Simulation summary

H2 adsorbed on β-Si3N4(0001) with 6.0 F and 6.0 NH per nm², coverage 0.67 per nm², intact / HSE06-D3//r2SCAN+rVV10 (remark: not checked against measurements) / adsorption energy (negative if bound) -0.09 eV